First-principles data

Crystal, Method, Result
"interfacial Si migration in Si(110)/SiO2 (model G, entry 28, route Si(0)-Si(+3)-O, Si-Si = 2.37 Å, Si-O-Si = 144 deg, strain = -3.0%)", "HSE06 (VASP, on relaxed structures, force limit: 0.02, mesh: 3)", ΔEf referenced to the same atom in the Si crystal 3.47 eV
C-decorated Ru (11-22) grain boundary (interstitial sites 1 and 2 occupied), "LDA (CP2K, on a learned potential's structure)", RA product 0.661 fΩ m²
"O_ads on Pd(111) (O2 dose 100 L, dosing temperature 300 K)", kinetic Monte Carlo on the mean of r2SCAN and BEEF-vdW, O coverage 0.19 ML
+5%-strained platinum (111) surface with adsorbed O atoms, the mean of r2SCAN and BEEF-vdW, O chemisorption energy at 1/4 ML -1.48 eV; differential O adsorption energy from 1/4 to 1/2 ML -1.10 eV; adsorption energy of oxygen on increasing the coverage from 1/2 to 1 ML -0.14 eV; Φ(1/4 ML) − Φ(clean) 0.15 eV; energy of surface–subsurface layer interchange in the presence of chemisorbed O 0.00 eV per atom